DFT results

(0 1 0)-oriented ordered Ga0.5Al1.5NP surface [#8], 3.5 Å thick film; GGA-PBEsol; calculated smallest direct gap 2.470 eV
InAlS2Se [Cmc21]; rev-vdW-DF2; calculated smallest direct gap 1.475 eV
ZnMoO4 [P21/c], (010) surface, 10.2 Å film; HSE12; calculated smallest direct gap 5.863 eV; vs lab value: bulk ZnMoO4 (wolframite, P2/c): band gap 3.22 eV
(1 0 0)-oriented ordered Cd0.8Zn0.2Se0.2Te0.8 surface [#119], 4.5 Å thick film; HSE06 hybrid DFT; calculated smallest direct gap 2.574 eV
(0 1 0)-oriented Ba2SiO2S2 surface [#11], 15.1 Å thick film; HSE12s; calculated smallest direct gap 4.419 eV
(1 1 0)-oriented LiI surface [#225], 10.5 Å thick film; DFT-LDA; calculated smallest direct gap 3.464 eV; vs lab value: bulk LiI (rock salt, Fm-3m): band gap 6.1 eV (mostly low-temperature values)
(1 1 0)-oriented RbTlS surface [#12], 4.2 Å thick film; GW (G0W0 from r2SCAN); calculated smallest direct gap 4.432 eV
Ge9C [Imm2], (100) surface, 3.8 Å film; HSE06 hybrid DFT; calculated smallest direct gap 1.333 eV
SnTiO3 [P21/m]; HSE06 hybrid DFT; calculated smallest direct gap 3.517 eV
ordered ZnS0.6Se0.4 [#44]; r2SCAN meta-GGA; calculated smallest direct gap 2.266 eV
ordered HfSSe0.5Te0.5 [#6]; HSEsol; calculated smallest direct gap 0.586 eV
Mo2RuTe4 [P-1], (001) surface, 14.1 Å film; HSEsol; calculated smallest direct gap 0.645 eV